DFT results

- amorphous InGaZnO4, O atom (bonded to 2 In and 1 Zn; 3.99 Å from the defect) at an O vacancy (charge +2; the missing O was bonded to 3 In and 1 Zn; nearest metals In at 2.2 Å, In at 2.4 Å, Zn at 2.5 Å, In at 2.5 Å and Zn at 3.1 Å): r2SCAN meta-GGA (remark: not checked against measurements; a learned potential made the glass; without the cell's charged background, about 0.2 eV higher per unit of positive charge; with the core hole its sign may differ) initial-state O 1s core-level shift (CLS) from the mean O binding energy in the defect-free film -0.45 eV, ΔEB(O 1s, initial state) with respect to the same site in the defect-free cell 0.17 eV
- a-Al2O3/a-InGaZnO4 stack, model's only O atom bonded to three Ga and one Zn in the amorphous InGaZnO4 in a stack: PBEsol on HSE06 geometries (remark: atoms' shifts narrowly missed their lab check; one small model of the interface) O 1s binding energy shift without final-state screening, with zero at the mean line inside the amorphous InGaZnO4 film 0.66 eV